DFT results

According to DFT (r2SCAN), WVO$_4$ (space group P2$_1$/c) (ferromagnetic) (remark: doubtful: it includes the strain energy of another functional's geometry) has a ΔE$_f$ of -2.42 eV per atom.